First-principles data

According to SevenNet-0 (machine-learned potential), Hf6RhIn2 [P-62m] has a lowest zone-center optical phonon frequency (negative if imaginary) of 40.74 1/cm.
At the AM05 level, NbW [Cmmm] shows a density of states within about 0.2 eV of the Fermi energy of 0.669 states/eV per atom and a Fermi-surface average of vF of 7.083 10⁵ m/s.
At the DFT-LDA level, As2S2Te [I4/mmm] (remark: doubtful: it includes the strain energy of another functional's geometry) shows an E_form of 0.11 eV/atom.
According to r²SCAN+D3(BJ)-ATM, C2H6Hg [P21/c] (strained +2.25% in shear between [001] and [010]) (remark: doubtful) has a direction-averaged hole mass mh (harmonic mean) of 1.378 m_e.